Computed values

Q: What does GW (G0W0 from HSE06) give for LiGaSeS in I2_12_12_1, No. 24 (under biaxial strain of +1.5% in the (001) plane, other dimensions fixed)?
A: The calculated direct gap E_g,dir is 4.368 eV.

Q: What does DFT (PBEsol) give for Ga3AlAs3N in R3m?
A: The average volume per atom is 19.7 Å3/atom.

Q: What does DFT (r2SCAN) give for ordered Sc0.5Al0.5N in P4/mmm, No. 123 (+3.6% (001) biaxial strain)?
A: The lattice constant a is 3.159 Å, the cell length c is 4.228 Å, the ρ is 3.933 g/cm3, the mean nearest-neighbor separation is 2.114 Å, the minimum first-shell coordination distance d_min of Al is 2.114 Å and the first-shell Al bond distance (max.) is 2.234 Å.

Q: What does DFT (LDA) give for the Al-Ir-Zn compound AlIrZn2 in I-4m2, No. 119 (remark: doubtful: it includes the strain energy of another functional's geometry)?
A: The formation energy from the elements is -0.38 eV atom⁻¹.

Task: estimate the PET-OMat-S (machine-learned potential) result for LaFeSi3 (lanthanum iron silicide) in Fmm2, No. 42.
Answer: largest normal-mode wavenumber at the simulation cell's Brillouin-zone center 382.2 cm-1

Task: estimate the DFT (PBEsol) result for the Na-La-Au-Bi compound NaLaAuBi in F-43m, No. 216 (remark: without LO-TO splitting).
Answer: highest optical phonon frequency at Γ 160 cm-1

Q: What does WC give for Sr2AsBr in R-3m, No. 166 (under biaxial strain of +3.6% in the (0001) plane, other dimensions fixed)?
A: The E_strain is 20.37 meV atom⁻¹ and the average in-plane normal stress (+ tensile, − compressive) is 2.619 GPa.

Q: What does DFT (PBEsol) give for Cs2SrS2O8 in R-3m, No. 166?
A: The elastic constant C33 is 32.98 GPa, the elastic constant C44 is 20.07 GPa, the Poisson's ratio ν_H in the Hill approximation is 0.362, the speed of sound (longitudinal, polycrystalline) is 3.096 km s⁻¹, the transverse elastic wave velocity in the polycrystal is 1.440 km s⁻¹ and the Θ_D (elastic) is 190.2 K.

Task: estimate the PET-OMAD-S (machine-learned potential) result for CdHgZn2S4 (cadmium mercury zinc sulfide) in P-42m, No. 111 (remark: without LO-TO splitting).
Answer: highest optical phonon frequency at Γ 302 cm-1

Q: What does DFT (r2SCAN) give for CuGaW2O8 in C2/c?
A: The largest normal-mode wavenumber at the simulation cell's Brillouin-zone center is 881.9 cm-1.

Q: What does PET-OMAD-S (machine-learned potential) give for Ag3AsSe4 in P-43m?
A: The formation energy from the elements is 0.01 eV atom⁻¹.

Task: estimate the MACE-MPA-0 (machine-learned potential) result for Ca2PbSb2 (calcium lead antimonide) in Immm, No. 71.
Answer: minimum optical phonon frequency ω_min at the Γ point (imaginary modes negative) 47.12 cm-1

Task: estimate the hybrid DFT (HSE06) result for the Lu-Au compound LuAu5 in F-43m, No. 216.
Answer: Poisson's ratio ν_H in the Hill approximation 0.442, speed of sound (longitudinal, polycrystalline) 2.980 km s⁻¹, transverse elastic wave velocity in the polycrystal 0.965 km s⁻¹ and Θ_D (elastic) 121.9 K

Task: estimate the DFT (r2SCAN) result for CaCo2Si2 in I4/mmm (on the lattice of CaAg2Si2).
Answer: total magnetic moment per atom 0.30 μB per atom

Q: What does DFT (PBEsol) give for ordered Mg0.6Cd0.4O in Immm, No. 71 (remark: without LO-TO splitting)?
A: The highest optical phonon frequency at Γ is 559 cm-1.

Task: estimate the hybrid DFT (HSE06) result for Zr3CuAu2Ga3Sn3 in P-1, No. 2 (-1% (010) biaxial strain).
Answer: mean density of states in a window of roughly ±0.4 eV centred on E_F 0.315 states/eV per atom, E_strain 2.095 meV atom⁻¹ and average in-plane normal stress (+ tensile, − compressive) -1.780 GPa